Computed values

At the PBE0-D3(BJ) level, the gas-phase reaction Ti(MeCp)(OMe)3 → Ti(MeCp)(OMe)2 + OMe (remark: not checked against measurements) shows a bond dissociation enthalpy at 298 K of 331.2 kJ/mol and a reaction entropy at 298 K and 1 bar of 181 J/(mol K).
According to ωB97M(2)//PBE0-D3(BJ), the gas-phase reaction Zr(OiPr)4 → Zr(OiPr)3 + OiPr (remark: not checked against measurements) has a bond dissociation enthalpy at 298 K of 481.0 kJ/mol.
According to ωB97M(2)//PBE0-D3(BJ), the gas-phase reaction TaF5(AsH3) → TaF5 + AsH3 (remark: not checked against measurements) has a bond dissociation enthalpy at 298 K of 48.0 kJ/mol.
At the ωB97M(2)//PBE0-D3(BJ) level, the gas-phase reaction HfCp2(NMe2)2 → HfCp2(NMe2) + NMe2 (remark: not checked against measurements) shows a bond dissociation enthalpy at 298 K of 318.7 kJ/mol.
At the PBE0-D3(BJ) level, the gas-phase reaction Ir(iPr-amd)3 → Ir(iPr-amd)2 + iPr-amd (iPr-amd: N,N'-diisopropylacetamidinato) (remark: not checked against measurements) shows a bond dissociation enthalpy at 298 K of 293.8 kJ/mol and a reaction entropy at 298 K and 1 bar of 261 J/(mol K).
At the PBE0-D3(BJ) level, the gas-phase reaction SiHMe(OEt)2 → SiMe(OEt)2 + H shows a bond dissociation enthalpy at 298 K of 378.8 kJ/mol and a reaction entropy at 298 K and 1 bar of 122 J/(mol K).
At the r²SCAN-D4//PBE0-D3(BJ) level, the gas-phase reaction ScCp2(NEtMe) → ScCp2 + NEtMe (remark: not checked against measurements) shows a bond dissociation enthalpy at 298 K of 295.9 kJ/mol.
According to r²SCAN-D4//PBE0-D3(BJ), the gas-phase reaction SiH2(thf) → SiH2 + THF (thf: tetrahydrofuran) (remark: not checked against measurements) has a bond dissociation enthalpy at 298 K of 102.3 kJ/mol.
According to ωB97M-V//PBE0-D3(BJ), the gas-phase reaction Hf(vinyl)(NMe2)3 → Hf(NMe2)3 + vinyl (remark: not checked against measurements) has a bond dissociation enthalpy at 298 K of 379.0 kJ/mol, a Gibbs energy of reaction at 298 K and 1 bar of 329 kJ/mol, a Gibbs energy of reaction at 500 K and 1 bar of 293 kJ/mol and a Gibbs energy of reaction at 700 K and 1 bar of 258 kJ/mol.
According to PBE0-D3(BJ), the gas-phase reaction LaCp2(NHtBu) → LaCp2 + NHtBu (remark: not checked against measurements) has a bond dissociation enthalpy at 298 K of 350.9 kJ/mol and a reaction entropy at 298 K and 1 bar of 171 J/(mol K).
At the ωB97M(2)//PBE0-D3(BJ) level, the gas-phase reaction SnF4(NCMe) → SnF4 + MeCN (NCMe: acetonitrile) (remark: not checked against measurements) shows a bond dissociation enthalpy at 298 K of 70.7 kJ/mol.
According to ωB97M-V//PBE0-D3(BJ), the gas-phase reaction PMe2(tBu) → PMe2 + tBu has a bond dissociation enthalpy at 298 K of 279.2 kJ/mol, a Gibbs energy of reaction at 298 K and 1 bar of 218 kJ/mol, a Gibbs energy of reaction at 500 K and 1 bar of 177 kJ/mol and a Gibbs energy of reaction at 700 K and 1 bar of 137 kJ/mol.